According to DFT (r2SCAN), the 15 O atoms (those within 4 Å of the defect) at an O vacancy holding one H (charge -1; as H on metal; the missing O was bonded to 2 In, 1 Ga and 1 Zn; nearest metals In at 1.8 Å, Zn at 1.9 Å, Ga at 2.3 Å, In at 2.6 Å and Zn at 3.0 Å) in amorphous InGaZnO4 (remark: not checked against measurements; a learned potential made the glass; it may ionize in a larger cell; metals trap two of the electrons, and in HSE06 such forms are almost never as stable as charge +1; without the cell's charged background, about 0.2 eV higher per unit of positive charge) has an average O 1s XPS binding-energy shift (initial-state approximation, referenced to the same atoms without the defect) of -0.14 eV.
According to rev-vdW-DF2, a bilayer of GaSe-type GaInSe2 (Se-Ga-In-Se from the bottom) on SnSe2 in AbC CaaC stacking (stacking written from the bottom layer up, anion sites capitalized, lattice mismatch fully accommodated by strain) (remark: not checked against measurements) has a dipole potential step (upper vacuum relative to lower vacuum) of -156.7 mV.
At the DFT (r2SCAN) level, nickel diffusing by the vacancy mechanism in MoP (molybdenum phosphide) [#187] (replacing phosphorus, with a phosphorus-site vacancy as its partner) shows a Bader charge on Ni at the saddle point of -0.42 e, a m_Ni at the TS of 0 μB, a V_rel (saddle point) of -3.3 Å3, a shortest Ni–Mo separation in the transition-state geometry of 2.48 angstrom and a shortest Ni–P separation in the transition-state geometry of 3.07 angstrom.
According to DFT (r2SCAN), a Zn atom (bonded to 4 O; 3.74 Å from the defect) at interstitial H (charge +1; as a hydroxyl; nearest metals Zn at 2.2 Å, Zn at 2.4 Å, Zn at 2.4 Å, Zn at 2.5 Å and Zn at 3.2 Å) in amorphous In-Ga-Zn oxide (In:Ga:Zn = 2:1:3) (remark: such values missed their lab check; a learned potential made the glass; includes a lasting rearrangement of the glass) has an electric quadrupole interaction constant C_Q(⁶⁷Zn) of 16.9 MHz and a η_Q of 0.87.
According to optB88-vdW//rev-vdW-DF2, the reaction Rh(acac)(cod)* → Rh(CH3C(O)CHC(CH2)O)(cod)* + H* on Rh(211) precovered with 11.2 H per nm² (1.78 nm² cell, acac: acetylacetonate, cod: 1,5-cyclooctadiene) (remark: the same calculation in rev-vdW-DF2 missed its lab check on clean surfaces' barriers; any barrier to entering the layer is left out) has an E_TS − E(gas-phase reactant) of -1.64 eV.
At the DFT (r2SCAN) level, vacancy-compensated Ga-doped Pca2₁ ZrO2, Ga on 6.25% of cation sites and vacancies on 1.56% of O sites ((001) epitaxial film, biaxial strain of -2%, alloy modelled by one Zr30Ga2O63 SQS, spatially uniform switching where the spacer layers turn polar and the polar layers turn into spacers) (remark: not checked against measurements; probably an upper bound) shows an energy barrier to polarisation reversal, ΔE_b of 34.7 meV per formula unit.
According to transition-state theory on ωB97M-V//r2SCAN+rVV10, the reaction O-Mn(EtCp)* + N2H4 → O-Mn(NHNH2)* + EtCpH (co-reactant's ligand exchange; following O-H* + Mn(EtCp)2 → O-Mn(EtCp)* + EtCpH; the grafted Mn is bonded to one O and one OH of the surface) on alpha-cristobalite SiO2 (101) surface, single silanol coverage 4.9 /nm² (cell cross-section 1.63 nm² parallel to the surface) (remark: r2SCAN+rVV10 missed its lab check on barriers; the products lie above the transition state) has a base-10 logarithm of the per-site rate (s⁻¹, per free site) of barrier crossing from the gas at 1 Torr and 100 °C of -3.6, a base-10 logarithm of the per-site rate (s⁻¹, per free site) of barrier crossing from the gas at 1 Torr and 200 °C of -2.8, a base-10 logarithm of the per-site rate (s⁻¹, per free site) of barrier crossing from the gas at 1 Torr and 300 °C of -2.2, a base-10 logarithm of the per-site rate (s⁻¹, per free site) of barrier crossing from the gas at 1 Torr and 400 °C of -1.7, a log k (base 10, s⁻¹) referenced to the adsorbed state, T = 100 °C of -3.1 and a log k (base 10, s⁻¹) referenced to the adsorbed state, T = 200 °C of 0.1.
According to r2SCAN-D4/SMD//B3LYP-D4 with 12 explicit outer waters, the complexation reaction [Ba(H2O)9]²⁺ + F⁻ → [BaF(H2O)7]⁺ + 2 H2O in water (remark: the same calculation in ωB97M-V/SMD missed its lab check; the method's mean absolute error on like measurements is 2.9 log units) has a log10 of the complex formation constant at 25 °C of 3.2.
At the r2SCAN with a full core hole level, an O atom (neighbours Ga at 2.03 Å (which has 5 O), In at 2.08 Å (4 O), In at 2.14 Å (6 O); 2.39 Å from the defect) at an O vacancy (charge +2; the missing O was bonded to 4 In; nearest metals In at 2.2 Å, In at 2.4 Å, In at 2.6 Å, In at 2.7 Å and In at 3.5 Å) in amorphous In-Ga oxide (In:Ga = 2:1) (1 eV broadening, energy scale calibrated to ZnO's measured peak) (remark: not checked against measurements; a learned potential made the glass) shows a X-ray absorption cross-section σ at O K-edge peak 1 of 4 of 0.87 Mb, a peak absorption cross section at the oxygen K edge (2nd peak out of 4) of 0.73 Mb, a σ_abs at the 3rd of 4 O K-edge peaks of 0.74 Mb and a photoabsorption cross-section σ at O K-edge peak 4 of 4 of 0.58 Mb.
According to DFT (r2SCAN), one impact of a neutral 15 eV Ar atom on initially bare Cu(111) after adding 9.1 Cl per nm² (normal incidence, b(Cl) = 0.84 Å and b(Cu) = 0.17 Å, with Cl 1.6 Å above and Cu 0.4 Å below the top, T_s = 0 K) (remark: not checked against measurements; the adsorbed layer starts crowded, so much of this may come from its strain's release; a longer run might end differently; one trajectory, not a mean) has a reaction energy for initial slab + free projectile → relaxed slab + outgoing species at rest of -2.06 eV.
According to rev-vdW-DF2, interstitial O in the subsurface of Si-terminated NbSi2(10-12) (weakest-bound of 10 O_ads per cell (9.8 nm⁻²) taken to its lowest-energy site with depth between 2.15 and 4.3 Å, the rest remaining O_ads) (remark: the layer reconstructs the surface, and other reconstructions may be lower) has a magnitude of the largest host-atom displacement from all O in the simulation cell of 1.31 angstrom and a substrate distortion energy E_dist per cell from all oxygen atoms combined of 5.02 eV.
According to CCSD(T)//ωB97X-D3(BJ), gaseous Ga(SMe)3 (name: tris(methanethiolato)gallium) (remark: not checked against measurements) has a vertical ionisation energy (VIE) of 8.99 eV, an adiabatic IE of 8.71 eV, an adiabatic EA of 0.82 eV and a vertical detachment energy of the anion of 2.07 eV.
According to transition-state theory with Eckart tunneling on ωB97M-V//ωB97X-D3(BJ), the gas-phase protolysis Ta((CH3)3CN)(N(CH3)2)3 + (CH3)3CNH2 → Ta((CH3)3CNH)((CH3)3CN)(N(CH3)2)2 + HN(CH3)2 (remark: this method missed its lab check on rates) has a log10(k_∞/k_coll) at 100 °C of -8.3, a log10(k_∞/k_coll) at 200 °C of -8.0, a log10(k_∞/k_coll) at 300 °C of -7.8 and a log10(k_∞/k_coll) at 400 °C of -7.7.
At the r2SCAN+rVV10 level, the band of the umbrella of CH3 bonded to N (one mode per cell) at the reacting site after the step Ge-H* + Hf(NEtMe)4 → Ge-NEtMe* + HfH(NEtMe)3 on Ge(100)-(2×1):H with one H bonded to each Ge of every dimer (cell covering 1.3 square nanometres) (remark: the product may have lower forms) shows a band position (harmonic approximation) of 1432 cm-1.
According to r2SCAN+rVV10, the band of the antisymmetric Si-H stretch of SiH3 bonded to Si (4 modes per cell) at the reacting site after the step Si2H6(g) → SiH3* + SiH3* (at the two atoms of one dimer (bare Si and bare Si)) on otherwise H-covered Si0.25Ge0.75(001)-2×1 (2.5 nm² cell) (remark: not checked against measurements; the product may have lower forms) has a surface-normal component of the infrared intensity per cell of 17 km/mol.
At the DFT (r2SCAN) level, N on O's site in amorphous Ga-Zn oxide (Ga:Zn = 2:1) (at an O site originally bonded to Ga at 1.82 Å, Ga at 1.95 Å, Zn at 1.98 Å) (remark: a learned potential made the glass; not checked against measurements, and a related check on crystals missed; the RPA puts such levels lower in energy; one site in one model) shows a transition level (+/-) below E_c of 0.61 eV.
According to harmonic transition-state theory on RPBE//rev-vdW-DF2, CH3N(CH3)CHC(CH2)O(ads) → CH3N(CH2)CHC(CH2)O(ads) + H(ads) on NiSi(010) (Ni/Si termination, b < a < c) has a base-10 logarithm of the forward reaction rate constant in s⁻¹ at 200 °C of 2.6, a base-10 logarithm of the forward reaction rate constant in s⁻¹ at 300 °C of 4.6, a base-10 logarithm of the forward reaction rate constant in s⁻¹ at 400 °C of 6.0 and a log10 of the backward rate constant in site⁻¹ s⁻¹ at 300 °C and unit coverages of 0.3.
At the DFT (r2SCAN) level, the complex formed by silicon substituting for aluminum and zinc substituting for aluminum in α-Al2O3 (charge 0, atom: Zn with 6 O at 1.91 to 2.25 Å, part of the defect) shows a QTAIM atomic charge of Zn in the ground state of 1.35 e.
According to rev-vdW-DF2, the reaction SiH3Cl* → SiH2Cl* + H* on Si-terminated tetragonal MoSi2(112) precovered with 16.9 F per nm² (1.24 nm² cell) (remark: this method missed its lab check on clean surfaces' barriers; the layer has a lower arrangement that the search missed; the surface itself rearranges; the layer rearranges into a higher form than its reference, and a lower one may exist; may include a further rebuilding of the surface; it binds differently on the clean surface) has an E_TS(covered) − E_TS(clean), both relative to the gas phase of 1.53 eV.
According to hybrid DFT (HSE06), an O vacancy near the interface of orthorhombic HfO2(100) on amorphous SiO2 (3.0 Å into the orthorhombic HfO2 from interface 1, total charge 0, reaction: among the atoms of the O vacancy + H2, a step that breaks Hf-H and forms Hf-H and Hf-H) (remark: one path at one site in one model; not checked against measurements) has an E_FS relative to neutral site + H2(g) of -0.99 eV.
At the hybrid DFT (HSE06) level, technetium substituting for titanium in rutile TiO2 (charge 0, spin 3/2, about D2h symmetry, nucleus: O with 2 Ti at 1.94 to 1.96 Å and 1 Tc at 1.99 Å, 1.99 Å from the atom with the most spin, mean of 4 alike) (remark: the sign means little, as η is near 1) shows an oxygen-17 quadrupole coupling constant (QCC) of -2.78 MHz and a quadrupolar asymmetry parameter η_Q of 0.99.
At the hybrid DFT (HSE06) level, a near-interface C dangling bond with three Si back-bonds at SiO2/4H-SiC(1-100) (1.2 Å into the 4H-SiC from interface 2, total charge 0, reaction: C• + H2 → C-H + H) (remark: one path at one site in one model; this method missed its lab check) shows a ΔE_IS vs. DB⁰ + H2(g) of -0.01 eV, an apparent activation energy relative to the separated neutral dangling bond and gas-phase H2 of 0.76 eV, a final-state energy, E_FS, with the bare neutral dangling bond and H2 in the gas phase as the energy zero of 0.12 eV and an asymptotic reaction energy (separated reactants to separated products) of 0.11 eV.
At the rev-vdW-DF2//r2SCAN+rVV10 level, the reaction In* + en(g) → In(en)* (en = ethylenediamine) at a top In atom (originally bonded to 3 O and 3 F) on fluorinated (111)-oriented slab of bixbyite In2O3 with 3.4 × 10¹⁴ fluorine atoms per cm² (simulation cell with a 1.78 nm² cross-section parallel to the surface) (remark: not checked against measurements) shows a reaction energy for uptake of the ligand of -1.35 eV.
According to B2GP-PLYP-D3(BJ)//ωB97X-D3(BJ), the gas-phase dissociative ionization e⁻ + CrCp(CO)2(NO) → Cr(CO)2(NO) + Cp⁺ + 2 e⁻ (remark: not checked against measurements; the double hybrid and the other functionals disagree) has a thermodynamic energy threshold E_thr at 0 K of 14.87 eV.
According to r2SCAN+rVV10//rev-vdW-DF2, atomic C adsorbed on Ru/Si-terminated CsCl-type RuSi(110) precovered with 12.3 Si per nm² (0.97 nm² of surface per periodic cell) (remark: the same calculation in rev-vdW-DF2 missed its lab check on clean surfaces) has a formation energy relative to CH4(g) and H2(g) of 2.05 eV and an adsorption energy relative to that on the clean surface (positive = destabilized) of -0.25 eV.
According to DFT (r2SCAN), a germanium vacancy (V_Ge) near the interface of SiO2 with (110)-oriented Si0.75Ge0.25 biaxially strained to match silicon (depth 6.8 Å into Si0.75Ge0.25 measured from interface 1, site with 1 Ge and 3 Si bonding partners, Fermi energy at the Si0.75Ge0.25 VBM, μ_Ge referenced to Ge) (remark: one site in one model; a nearby site is lower; a lower state of another sort isn't counted; not converged with the cell's size; not checked against measurements) has a formation energy of the defect with charge q = +1 of 3.93 eV.
According to hybrid DFT (HSE06), cobalt substituting for silicon in sinoite (Si2N2O) (charge 0, spin 5/2, about C1 symmetry, nucleus: Co with 1 O at 1.78 Å and 3 N at 1.81 to 1.84 Å, part of the defect and with the most spin) has a spin density integrated over the atom's Voronoi cell of 3.184 electrons, a PAW-sphere s spin population of the atom of -0.006 electrons, a p-orbital spin population in the atom's PAW sphere of 0.108 electrons and a d-orbital spin population in the atom's PAW sphere of 3.041 electrons.
At the r2SCAN (VASP) level, Te substituting for Au at the (111) coherent twin boundary in Au [#225] (remark: this method missed its lab check) shows a Δγ per 1% of sites (dilute random solution estimate) of -2.3 mJ/m².
According to RPBE//rev-vdW-DF2, the reaction Al(CH3)3* → Al(CH3)2* + CH3* on Ru(10-15) precovered with 2.4 Me-amd per nm² (1.69 nm² cell, Me-amd: N,N'-dimethylacetamidinate) (remark: an adsorbed state may be short-lived; it may split as it lands; the barrier may be far too high, as the path may not begin at the reactant's lowest pose; the reactant is unbound in this method, so this means little) has an activation energy from the adsorbed reactant of 1.25 eV.
At the DFT (PBEsol) level, the band of the N-H stretch of hydrogen-bonded NH2 bonded to Si (the higher in wavenumber of 2 such; one mode per cell) at the reacting site before the step N-Hf(NH2)(NMe2)2* + NH3 → N-Hf(NH2)2(NMe2)* + HNMe2 (earlier: Hf(NMe2)4 binds at N-H and loses NMe2 as HNMe2, then NH3 replaces the grafted group's NMe2 with NH2, releasing HNMe2) on β-Si3N4(0001) covered with NH2 (6.0 nm⁻²) and NH (6.0 nm⁻²) (cell covering 1.5 square nanometres) (remark: not checked against measurements) shows a surface-normal component of the infrared intensity per cell of 7.0 km/mol.
At the ωB97X-D3(BJ) level, the gas-phase protolysis Cu(P(CH3)3)Cp + N2H4 → Cu(P(CH3)3)(NH2NH) + CpH shows a 298 K reaction entropy at 1 bar of 26.9 J/(mol K) and a zero-point energy correction to the reaction enthalpy of -4.5 kJ mol⁻¹.
According to r2SCAN-D4/SMD//B3LYP-D4, the aqueous reaction between the HF2⁻ anion and SiF3-C(SiH3)3 (a cluster analogue of SiC or SiCO) that breaks the Si–C linkage (3 additional explicit water molecules, 1 M etchant, associative mechanism) (remark: this method missed its lab check; rough, as its top isn't a saddle) has a largest free energy barrier at 25 °C measured from the reactants or any preceding minimum of 73.4 kJ mol⁻¹ and a log10 of the reaction rate per bond in 1/s from the Eyring equation at 25 °C with 1 M etchant of -0.1.